Computed values

Calculations on (SF₆)(F₂) [P1̄, triclinic] with r2SCAN+rVV10 yield a modulus of elasticity in shear of 4 GPa and an E-modulus of 10 GPa.

Calculations on W₄Al [R3̄m, rhombohedral] with r2SCAN meta-GGA yield a ΔEf of -0.01 eV/atom.

Calculations on Ti4Ir2C3 [P-3m1] with r2SCAN meta-GGA yield an atomic volume of 11.8 Å³ per atom.

Calculations on Pr₂PdSnO₇ [Imma, orthorhombic] with r2SCAN meta-GGA (remark: 4f moments left out) yield a magnetic moment per atom of 0.00 μ_B/atom.